## FeCoSi in Pnma
r2SCAN meta-GGA results
magnetovolume expansion: 7.08 %
ΣM: 1.52 %